When GaSn (Pmmn) is calculated with DFT-r2SCAN, the unscreened plasma energy of free electrons is 8.61 eV, the least unscreened plasma energy over polarisations is 5.44 eV, the lowest plasmon is 13.40 eV, the plasmonic quality −ε1/ε2 at 633 nm is 1.0, the sunlight absorbed by an opaque piece is 18 % and the daylight through a 10 nm film is 8 %.
We ran r2SCAN+rVV10 on La₃SiN (Pnma, orthorhombic) and found that its unscreened plasma energy of free electrons is 2.43 eV, its least unscreened plasma energy over polarisations is 2.20 eV, its lowest plasmon is 11.94 eV, its sunlight absorbed by an opaque piece is 51 %, its daylight through a 10 nm film is 31 % and its width of hyperbolic range is 0.00 eV.
When Y₃Ni₄Si₄ (Immm, orthorhombic) is calculated with DFT-r2SCAN, the unscreened plasma energy of free electrons is 4.00 eV, the least unscreened plasma energy over polarisations is 3.40 eV, the lowest plasmon is 16.08 eV, the plasmonic quality −ε1/ε2 at 633 nm is 0.21, the sunlight absorbed by an opaque piece is 43 % and the daylight through a 10 nm film is 41 %.
When NbMoMn₄ (F-43m, cubic) is calculated with DFT-r2SCAN, the unscreened plasma energy of free electrons is 1.70 eV, the lowest plasmon is 9.44 eV, the sunlight absorbed by an opaque piece is 40 %, the daylight through a 10 nm film is 16 % and the mean interband ε2 from 800 to 2500 nm is 47.
We ran DFT-r2SCAN on SrCaSn₆ (P4/mmm, tetragonal) and found that its unscreened plasma energy of free electrons is 4.85 eV, its lowest plasmon is 13.03 eV, its plasmonic quality −ε1/ε2 at 633 nm is 1.6, its sunlight absorbed by an opaque piece is 17 %, its daylight through a 10 nm film is 19 % and its width of hyperbolic range is 0.00 eV.
When Ti2Nb2GaC3 (P63/mmc) is calculated with DFT-r2SCAN, the unscreened plasma energy of free electrons is 2.97 eV, the lowest plasmon is 17.67 eV, the sunlight absorbed by an opaque piece is 43 %, the daylight through a 10 nm film is 19 %, the width of hyperbolic range is 0.00 eV and the mean interband ε2 from 800 to 2500 nm is 35.
We ran r2SCAN+rVV10 on Y₆GeAs₂Te₃ (C2/m, monoclinic) and found that its unscreened plasma energy of free electrons is 3.75 eV, its least unscreened plasma energy over polarisations is 3.18 eV, its lowest plasmon is 1.18 eV, its width of clear window above plasmon is 0.24 eV, its sunlight absorbed by an opaque piece is 63 % and its daylight through a 10 nm film is 48 %.
When YRhPdSn (F-43m, cubic) is calculated with DFT-r2SCAN, the unscreened plasma energy of free electrons is 5.06 eV, the lowest plasmon is 13.56 eV, the plasmonic quality −ε1/ε2 at 633 nm is 0.17, the sunlight absorbed by an opaque piece is 46 %, the daylight through a 10 nm film is 39 % and the mean interband ε2 from 800 to 2500 nm is 19.
We ran DFT-r2SCAN on CaLaPt₂Zn₄ (Amm2, orthorhombic) and found that its unscreened plasma energy of free electrons is 4.07 eV, its least unscreened plasma energy over polarisations is 2.53 eV, its lowest plasmon is 12.22 eV, its plasmonic quality −ε1/ε2 at 633 nm is 0.27, its sunlight absorbed by an opaque piece is 38 % and its daylight through a 10 nm film is 29 %.
We ran DFT-r2SCAN on Ti2PtIn (P4/mmm) and found that its unscreened plasma energy of free electrons is 4.46 eV, its least unscreened plasma energy over polarisations is 3.42 eV, its lowest plasmon is 13.13 eV, its plasmonic quality −ε1/ε2 at 633 nm is 0.00, its sunlight absorbed by an opaque piece is 43 % and its daylight through a 10 nm film is 29 %.
When Hf6CuP2 (P-62m) is calculated with DFT-r2SCAN, the unscreened plasma energy of free electrons is 3.33 eV, the least unscreened plasma energy over polarisations is 2.37 eV, the lowest plasmon is 18.75 eV, the sunlight absorbed by an opaque piece is 46 %, the daylight through a 10 nm film is 23 % and the width of hyperbolic range is 0.00 eV.
When Sr2Ir4GaGe3 (P-4m2) is calculated with DFT-r2SCAN, the unscreened plasma energy of free electrons is 3.90 eV, the least unscreened plasma energy over polarisations is 2.73 eV, the lowest plasmon is 14.54 eV, the plasmonic quality −ε1/ε2 at 633 nm is 0.16, the sunlight absorbed by an opaque piece is 42 % and the daylight through a 10 nm film is 28 %.
When Rh₁₂IrPt₃ (P4/mmm, tetragonal) is calculated with DFT-r2SCAN, the unscreened plasma energy of free electrons is 7.63 eV, the least unscreened plasma energy over polarisations is 6.97 eV, the lowest plasmon is 8.81 eV, the plasmonic quality −ε1/ε2 at 633 nm is 1.1, the sunlight absorbed by an opaque piece is 17 % and the daylight through a 10 nm film is 11 %.
When LuU₄O₄S₅ (I4/mmm, tetragonal) is calculated with DFT-r2SCAN, the unscreened plasma energy of free electrons is 1.45 eV, the least unscreened plasma energy over polarisations is 0.14 eV, the lowest plasmon is 17.32 eV, the sunlight absorbed by an opaque piece is 78 %, the daylight through a 10 nm film is 78 % and the width of hyperbolic range is 0.08 eV.
When Ba₆PSe₂Cl₃ (C2/m, monoclinic) is calculated with r2SCAN+rVV10, the unscreened plasma energy of free electrons is 3.30 eV, the lowest plasmon is 1.53 eV, the width of clear window above plasmon is 0.79 eV, the sunlight absorbed by an opaque piece is 64 %, the daylight through a 10 nm film is 90 % and the width of hyperbolic range is 0.00 eV.
When Ca₄Ag₃In (R-3m, rhombohedral) is calculated with DFT-r2SCAN, the unscreened plasma energy of free electrons is 3.75 eV, the least unscreened plasma energy over polarisations is 3.55 eV, the lowest plasmon is 10.34 eV, the plasmonic quality −ε1/ε2 at 633 nm is 1.5, the sunlight absorbed by an opaque piece is 30 % and the daylight through a 10 nm film is 59 %.
We ran DFT-r2SCAN on V12Al3C8 (P63/mcm) and found that its unscreened plasma energy of free electrons is 2.73 eV, its least unscreened plasma energy over polarisations is 1.10 eV, its lowest plasmon is 12.99 eV, its sunlight absorbed by an opaque piece is 46 %, its daylight through a 10 nm film is 21 % and its width of hyperbolic range is 0.00 eV.
When SrAgIn₃ (I4mm, tetragonal) is calculated with DFT-r2SCAN, the unscreened plasma energy of free electrons is 5.66 eV, the least unscreened plasma energy over polarisations is 5.21 eV, the lowest plasmon is 10.70 eV, the plasmonic quality −ε1/ε2 at 633 nm is 0.32, the sunlight absorbed by an opaque piece is 37 % and the daylight through a 10 nm film is 25 %.
When CaPtIn₂ (Cmcm, orthorhombic) is calculated with DFT-r2SCAN, the unscreened plasma energy of free electrons is 4.91 eV, the least unscreened plasma energy over polarisations is 3.92 eV, the lowest plasmon is 12.05 eV, the plasmonic quality −ε1/ε2 at 633 nm is 0.17, the sunlight absorbed by an opaque piece is 41 % and the daylight through a 10 nm film is 29 %.
When YAgZnIn (F-43m) is calculated with DFT-r2SCAN, the unscreened plasma energy of free electrons is 5.68 eV, the lowest plasmon is 12.49 eV, the plasmonic quality −ε1/ε2 at 633 nm is 0.38, the sunlight absorbed by an opaque piece is 40 %, the daylight through a 10 nm film is 21 % and the mean interband ε2 from 800 to 2500 nm is 13.
When Ca2LaAg2Al7 (R-3m) is calculated with DFT-r2SCAN, the unscreened plasma energy of free electrons is 4.16 eV, the least unscreened plasma energy over polarisations is 3.26 eV, the lowest plasmon is 12.99 eV, the plasmonic quality −ε1/ε2 at 633 nm is 0.18, the sunlight absorbed by an opaque piece is 37 % and the daylight through a 10 nm film is 20 %.
We ran DFT-r2SCAN on Sc₆C₂S (P-31m, trigonal) and found that its unscreened plasma energy of free electrons is 2.07 eV, its least unscreened plasma energy over polarisations is 1.96 eV, its lowest plasmon is 12.45 eV, its sunlight absorbed by an opaque piece is 58 %, its daylight through a 10 nm film is 52 % and its width of hyperbolic range is 0.00 eV.
We ran DFT-r2SCAN on Ba₃In₂ (C2/c, monoclinic) and found that its unscreened plasma energy of free electrons is 1.53 eV, its least unscreened plasma energy over polarisations is 1.35 eV, its lowest plasmon is 8.77 eV, its plasmonic quality −ε1/ε2 at 633 nm is 0.03, its sunlight absorbed by an opaque piece is 50 % and its daylight through a 10 nm film is 40 %.
When HfCu₂ (P6/mmm, hexagonal) is calculated with DFT-r2SCAN, the unscreened plasma energy of free electrons is 4.61 eV, the least unscreened plasma energy over polarisations is 4.42 eV, the lowest plasmon is 14.37 eV, the plasmonic quality −ε1/ε2 at 633 nm is 0.51, the sunlight absorbed by an opaque piece is 36 % and the daylight through a 10 nm film is 22 %.
We ran DFT-r2SCAN on Mg₅Pd₂Ag (Pbam, orthorhombic) and found that its unscreened plasma energy of free electrons is 6.23 eV, its least unscreened plasma energy over polarisations is 5.93 eV, its lowest plasmon is 8.72 eV, its plasmonic quality −ε1/ε2 at 633 nm is 1.1, its sunlight absorbed by an opaque piece is 21 % and its daylight through a 10 nm film is 34 %.
When Zr₅W (Cm, monoclinic) is calculated with DFT-r2SCAN, the unscreened plasma energy of free electrons is 3.68 eV, the least unscreened plasma energy over polarisations is 3.09 eV, the lowest plasmon is 17.09 eV, the plasmonic quality −ε1/ε2 at 633 nm is 0.15, the sunlight absorbed by an opaque piece is 38 % and the daylight through a 10 nm film is 24 %.
We ran DFT-r2SCAN on NbW₂Mo (Immm, orthorhombic) and found that its unscreened plasma energy of free electrons is 7.24 eV, its least unscreened plasma energy over polarisations is 7.16 eV, its lowest plasmon is 10.70 eV, its plasmonic quality −ε1/ε2 at 633 nm is 0.07, its sunlight absorbed by an opaque piece is 36 % and its daylight through a 10 nm film is 18 %.
We ran DFT-r2SCAN on Sc₂NiPd (Fm-3m, cubic) and found that its unscreened plasma energy of free electrons is 6.53 eV, its lowest plasmon is 11.54 eV, its plasmonic quality −ε1/ε2 at 633 nm is 0.37, its sunlight absorbed by an opaque piece is 39 %, its daylight through a 10 nm film is 49 % and its mean interband ε2 from 800 to 2500 nm is 9.7.
When Sc₄Ni₃Ir (Pmmm, orthorhombic) is calculated with DFT-r2SCAN, the unscreened plasma energy of free electrons is 5.50 eV, the least unscreened plasma energy over polarisations is 5.07 eV, the lowest plasmon is 13.19 eV, the plasmonic quality −ε1/ε2 at 633 nm is 0.29, the sunlight absorbed by an opaque piece is 41 % and the daylight through a 10 nm film is 48 %.
We ran DFT-r2SCAN on MoMn₄Ga (F-43m, cubic) and found that its unscreened plasma energy of free electrons is 2.69 eV, its lowest plasmon is 17.06 eV, its plasmonic quality −ε1/ε2 at 633 nm is 0.08, its sunlight absorbed by an opaque piece is 36 %, its daylight through a 10 nm film is 14 % and its mean interband ε2 from 800 to 2500 nm is 55.
When Y₂PdIn (P4/mmm, tetragonal) is calculated with DFT-r2SCAN, the unscreened plasma energy of free electrons is 4.45 eV, the least unscreened plasma energy over polarisations is 4.39 eV, the lowest plasmon is 11.71 eV, the plasmonic quality −ε1/ε2 at 633 nm is 0.02, the sunlight absorbed by an opaque piece is 47 % and the daylight through a 10 nm film is 40 %.
When Ca₂Pt₄InGa₃ (P-4m2, tetragonal) is calculated with DFT-r2SCAN, the unscreened plasma energy of free electrons is 4.04 eV, the least unscreened plasma energy over polarisations is 3.55 eV, the lowest plasmon is 12.62 eV, the plasmonic quality −ε1/ε2 at 633 nm is 0.71, the sunlight absorbed by an opaque piece is 34 % and the daylight through a 10 nm film is 32 %.